First-principles data

formula & case & functional & remark & adsorption energy (negative if bound) [eV] \\
\hline
CF$_2$ on H-terminated Si(111), all top-layer Si dangling bonds capped by H & molecular adsorption, coverage 0.87 nm⁻² & HSE06-D3//r2SCAN+rVV10 & not checked against measurements; at best metastable, as a reacted form is lower in r2SCAN+rVV10 & -0.12 \\
O$_2$ adsorbed on α-cristobalite SiO$_2$(101) with 2.4 –OSi(CH3)3 and 2.4 –OH per nm² & molecular adsorption, coverage 0.61 nm⁻² & HSE06-D3//r2SCAN+rVV10 & not checked against measurements; one of several forms of this termination; at best metastable, as a reacted form is lower in r2SCAN+rVV10 & -0.16 \\
MoCl$_4$ on NH/Mo(110) at a precoverage of 10.7 NH/nm² & A = 1.12 nm² & RPBE//rev-vdW-DF2 & the same calculation in rev-vdW-DF2 missed its lab check on clean surfaces; the layer rearranges into a higher form than its reference, and a lower one may exist; an adsorbed state may be short-lived & -0.06 \\
MgCp2 adsorbed on β-Si3N4(0001) with 6.0 NH2 and 6.0 NH per nm² & coverage 0.67 per nm², intact & HSE06-D3//r2SCAN+rVV10 & not checked against measurements; partly dissociated, with a bond stretched by over 18% & -0.85 \\
SiH2(NHtBu)2 adsorbed on hydroxylated monoclinic HfO2(-111), with 2.3 terminal OH and 2.3 bridging OH per nm² & coverage 0.76 per nm², intact & HSE06-D3//r2SCAN+rVV10 & not checked against measurements & -1.97 \\
VCl$_4$-adsorbed hydroxylated α-Al$_2$O$_3$ (0001) surface, 15.3 bridging OH groups/nm² & molecular adsorption, coverage 0.73 nm⁻² & rev-vdW-DF2//r2SCAN+rVV10 & not checked against measurements; a bond of the surface opens & -1.62 \\
SO$_2$ on clean Cu(111) & molecular adsorption, coverage 1.14 nm⁻² & rev-vdW-DF2 & the same calculation in r2SCAN+rVV10 missed its lab check & -0.81 \\
AsH$_3$ on Si$_{0.5}$Ge$_{0.5}$(100) where every dimer has OH on its Si atom and H on its Ge atom, these alternating sides along the row & molecular adsorption, coverage 0.82 nm⁻² & r2SCAN+rVV10 & not checked against measurements; one random arrangement of the alloy & -0.27 \\